Simulation summary

PBEsol on rescaled r2SCAN geometries run on cubic OsAl (Pm-3m, No. 221), P hopping between interstitial positions (remark: not checked against measurements) finished: activation barrier for 3D migration neglecting zero-point vibrational energy = 0.49 eV, 3D diffusion barrier with r2SCAN zero-point correction = 0.46 eV
r2SCAN+rVV10 run on CHF3 adsorbed on Si(111), with one CH3 on each top Si atom, coverage 0.87 per nm², intact (remark: not checked against measurements) finished: E_slab+ads − E_slab − E_ads,free = -0.18 eV
harmonic transition-state theory on r2SCAN+rVV10//rev-vdW-DF2 run on reaction MoO2(acac)2* → MoO2(CH3C(O)CC(CH3)O)(acac)* + H* on Mo(110) precovered with 4.6 O per nm², 1.75 nm² cell, acac: acetylacetonate (remark: the same calculation in rev-vdW-DF2 missed its lab check on clean surfaces' barriers; may be too fast, as any rise to the separated fragments isn't counted) finished: log10(k_f/s⁻¹) at 200 °C = 7.5, log10(k_f/s⁻¹) at 300 °C = 8.6, log10(k_f/s⁻¹) at 400 °C = 9.3, log10 of the reactive sticking probability at 300 °C, assuming no blocking by the layer = 0.0
r2SCAN with half a core hole run on amorphous indium gallium zinc oxide with an atomic ratio of In:Ga:Zn = 3:1:2, O atom (neighbours Ga at 1.87 Å (which has 4 O), Zn at 1.97 Å (4 O), In at 2.13 Å (5 O)), defect-free quenched configuration #5, spectral broadening 1 eV, measured ZnO peak used as the energy calibration standard (remark: such values missed their lab check; a learned potential made the glass) finished: oxygen K-edge XAS onset (0.25 Mb cross-section threshold) = 531.84 eV, intensity-weighted mean energy of the O K-edge absorption (528–548 eV) = 538.75 eV, O K-edge XAS peak position (1st of 3 peaks) = 536.0 eV, absorption peak position E_peak at the O K edge (peak 2 of 3) = 538.9 eV, O K-edge absorption peak energy (3rd of 3 peaks) = 545.8 eV
rev-vdW-DF2 run on a bilayer of GaSe-type In2SSe (S-In-In-Se from the bottom) in AbbA AbbA stacking, sites lettered from the bottom, anions in capitals (remark: not checked against measurements) finished: electrostatic potential of the top vacuum region relative to the bottom one = 467.7 mV
PBE0-D3(BJ) on r2SCAN+rVV10 geometries run on amorphous SiOCN containing 11 atomic percent hydrogen (modeled as Si40O40N18C10H14), reaction Si-C + H2S → Si-SH + H-C of one molecule with one Si-C bond, one representative 1.88 Å bond forming angles of 106°, 106° and 129° at C, with 2 O, 1 N and 1 C substituents on the attacked Si and 2 H and 2 Si on the leaving C (remark: barely checked against measurements; the glass is a bond-switching model; probably about 0.2 eV too low, to judge by coupled cluster on molecules) finished: TS energy (relative to the isolated molecule and bare glass) = 2.40 eV, energy barrier relative to the most stable pre-reaction complex at the bond = 2.03 eV
HSE06+D3(BJ) run on S substituting for O near the interface of amorphous HfO2 on single-layer WS2, within a-HfO2, 0.7 Å beyond interface 1, first shell of 2 Hf (remark: one site in one model; this method missed its lab check) finished: isotropic S-33 hyperfine coupling constant of the atom with the largest spin density, charge state +1 = 59.0 MHz
r2SCAN ΔSCF on r2SCAN+rVV10 geometries run on adsorbate-free β-Si3N4(0001), Si atom (in C5H16NSi2; bonded to N and 2 C, and to N of the surface) of reacted SiMe3(NHSiMe3) (split into C5H16NSi2 (on N and Si) and CH3 (on Si)), surface concentration Γ = 0.67 nm⁻² (remark: not checked against measurements; the surface is metastable, as it has a lower form; other products may be lower) finished: Si 2p3/2 CLS vs. Si bonded to N and 3 C in gas-phase SiMe3(NHSiMe3) = 1.17 eV, initial-state part of the Si 2p3/2 shift (relative to Si bonded to N and 3 C in gaseous SiMe3(NHSiMe3)) = 2.34 eV, final-state (screening) part of the Si 2p3/2 shift (relative to Si bonded to N and 3 C in gaseous SiMe3(NHSiMe3)) = -1.17 eV
r2SCAN + transition-state theory with r2SCAN vibrations run on tetragonal WSi2 (I4/mmm, No. 139), W self-interstitial (W_i) (remark: this method missed its lab check on diffusion in compounds; its lowest form is W on Si's site plus Si interstitial; a lower path may exist) finished: log10 D_d ∥ c (defect diffusivity in cm²/s, T = 300 °C) = -27.3
DD-PBE0 run on chlorine interstitial defect in amorphous In-Ga-Zn oxide of metal composition In:Ga:Zn = 5:1:6, E_F = E_CBM, μ = ½E(Cl2) (remark: a learned potential made the glass; not checked against measurements) finished: site-to-site variation (standard deviation) of ΔH_f for the defect with charge -1 = 0.29 eV
HSE06 hybrid DFT run on α-Al2O3, N–Mg complex (N_O–Mg_Al), charge +1, spin 1/2, about C1 symmetry, nucleus: Al with 6 O at 1.83 to 1.98 Å, 2.84 Å from the atom with the most spin (remark: the isotropic part lacks core polarization) finished: ²⁷Al Fermi contact coupling A_iso = 18.7 MHz, axial part b of the aluminum-27 hyperfine interaction (A∥ = A_iso + 2b) = 2.43 MHz
PBEsol ΔSCF on r2SCAN+rVV10 geometries run on GaN(0001), with OH on three in four of the top Ga atoms and H2O on the rest, Al atom (in C2H6Al; bonded to 2 C, and to 2 O of the surface) of the adsorbed product of the step O-H* + AlMe3 → O-AlMe2* + CH4, coverage 0.95 per nm² (remark: its lab check passed, but had no case like this; the slab has an unscreened polarization field; the surface is metastable, as it has a lower form; the slab's own field lowers the top's lines by roughly 0.2 eV against the substrate's; its calibration, in a metal, may not carry over; the product may have lower forms) finished: E_B(Al 2p3/2) (adsorbate-free surface E_vac = 0, calibrated to one experimental line) = 78.12 eV
PBEsol ΔSCF on r2SCAN+rVV10 geometries run on clean C54 TiSi2(001) surface, C atom (bonded to O and Mo, and to 2 Si and Ti of the surface; one of 2 alike) of intact adsorbed Mo(CO)6, surface concentration Γ = 0.64 nm⁻² (remark: not checked against measurements; the thin slab distorts; the surface is metastable, as it has a lower form; at best metastable, as a reacted form is lower) finished: C 1s core-level shift (work function of the adsorbate-free surface added) with respect to C bound to O and Mo in gaseous molybdenum hexacarbonyl = -5.11 eV
r2SCAN + transition-state theory with a kT/h prefactor run on O vacancy close to the Si(001)/SiO2 interface, 5.9 Å into the amorphous SiO2 from interface 1, total charge +1, reaction: Si-H-Si → Si-Si + H on a nearby anion (remark: one path at one site in one model; not checked against measurements) finished: decadic logarithm of the forward rate constant in 1/s, corrected for zero-point energy, at 125 °C = -14.1, decadic logarithm of the forward rate constant in 1/s, corrected for zero-point energy, at 400 °C = -2.8, log10 of the backward rate constant in s⁻¹, including ZPE correction, at 125 °C = -6.5, log10 of the backward rate constant in s⁻¹, including ZPE correction, at 400 °C = 1.7
r2SCAN meta-GGA run on cubic AlAs (F-43m, No. 216), Mg substituting for Al at the Al core of a 90° Shockley partial, Burgers vector 1/6⟨112⟩, line along ⟨110⟩, glide plane (111), core structure: glide set, with the double-period reconstruction, one defect per 16.1 Å of line finished: distance between magnesium and its closest atom in the bulk, charge -1 = 2.55 Å, Löwdin atomic charge on Mg in the bulk (q = -1) = 1.44 e
HSE06 on r2SCAN geometries run on cubic InP (F-43m, No. 216), Ni_i at the In-terminated core of the 90° Shockley partial, Burgers vector 1/6⟨112⟩, line along ⟨110⟩, glide plane (111), core structure: glide set, with the double-period reconstruction, one defect per 16.7 Å of line (remark: the same calculation in r2SCAN missed its lab check in Si; the clean core has a lower form, which was corrected for; includes the potential of a charged line, which depends on the cell) finished: binding energy to the dislocation in charge state +1 (positive = attractive) = 0.99 eV